Computed values

Compound; System; Method; Remark; Isotropic component of the phosphorus-31 hyperfine tensor [MHz]; Axial hyperfine parameter b of phosphorus-31 (with A∥ = a + 2b) [MHz]
GaP; Hᵢ, charge 0, spin 1/2, about C3v symmetry, nucleus: P with 1 H at 1.50 Å and 4 Ga at 2.38 to 2.63 Å, 2.63 Å from the atom with the most spin; r2SCAN on HSE06 geometries; "this charge is never the stable one; the isotropic part lacks core polarization"; 143; -16.3
InP; Vac_P, charge 0, spin 1/2, about D2d symmetry, nucleus: P with 4 In at 2.56 Å, 6.54 Å from the atom with the most spin, mean of 8 alike; hybrid DFT (HSE06); "this charge is never the stable one; a mean over unlike nuclei or directions; the isotropic part lacks core polarization"; 16.9; 2.15